* tetragonal I1 Pd1 Te1 [#131]: r2SCAN+rVV10 K_0 32 GPa
* trigonal ordered Cd0.2Zn0.8S [#156]: r2SCAN+rVV10 K_0 76 GPa
* rhombohedral Ca1 Sc2 Te4 [#166]: r2SCAN K_0 24 GPa
* tetragonal In1 Re1 Zr2 [#123]: r2SCAN K_0 137 GPa
* cubic Laves phase TiCr2: r2SCAN K_0 213 GPa; vs observed: TiCr2 (C14, P63/mmc): bulk modulus = 159 GPa
* monoclinic Ga1 Te2 Y3 [#12]: r2SCAN+rVV10 K_0 60 GPa
* tetragonal Ge2 Pt5 Rb1 [#123]: PBEsol K_0 59 GPa
* SnV4O12 [C2]: r2SCAN+U K_0 45 GPa
* tetragonal Ba4 O12 Ti1 Zr3 [#123]: r2SCAN+rVV10 K_0 170 GPa
* LaCoGe [P4/nmm]: r2SCAN K_0 62 GPa
* Cd2ZnSe3 [Cmc21]: r2SCAN K_0 55 GPa
* Ba4As4Se11 [Pnnm]: r2SCAN+rVV10 K_0 31 GPa
* monoclinic N5 Sc4 Zr1 [#12]: r2SCAN K_0 223 GPa
* monoclinic Co1 Ni1 Si2 [#11]: r2SCAN K_0 191 GPa
* monoclinic Al2 La5 [#15]: r2SCAN K_0 38 GPa
* stumpflite (PtSb): r2SCAN K_0 138 GPa